First-principles data

Compound	Space group	Case	Functional	Remark	Result
Co₃NiSi₄	Pm	-	DFT (r2SCAN)	the magnetic order is undecided	magnetic moment per atom 0.0 μ_B/atom
ordered Ga₀.₅Al₀.₅As	P6₃mc	-	r2SCAN+rVV10	-	cell volume per atom 23 Å^3/atom
KCuSnTe₂	Pnma	-	DFT (r2SCAN)	-	ΔE_f -0.5 eV/atom
Al₃Si₂	P4₁32	-	DFT (r2SCAN)	-	cell volume per atom 15 Å^3/atom
Pd5B2	C2/c	(100) surface	DFT (r2SCAN)	on (100), C next to Pd, O to B and Pd	dissociative chemisorption energy of CO₂ with fragments on neighbouring sites at the r²SCAN level -0.83 eV
BiCu₁₅CdZn₈Ge₇S₃₂	P1	-	r2SCANh	-	cell volume per atom 19 Å^3/atom
feldspar-type SrGa₂Si₂O₈	-	-	DFT (r2SCAN)	-	magnetic moment per atom 0.0 μ_B/atom
Ca₃HfZrO₇	P2₁	-	DFT (r2SCAN)	-	ion-clamped dielectric constant 3.93; lowest zone-center optical phonon frequency 85 1/cm; top of the phonon spectrum at Γ with the LO–TO correction applied 763 1/cm